HSE06 run on GaSb, Ga on the Sb site complexed with Ga on the Sb site, ground-state structure at each charge state q (remark: the pair may not be bound; a charge isn't stable at this strain; not checked against measurements) finished: Fermi level above EV at which the stable charge state changes between -2 and -3, for a hydrostatic volume change of +1.5% = 0.676 eV, defect level (-2/-3) above Ev with +2% biaxial strain in the (001) plane, in the energetically preferred orientation = 0.553 eV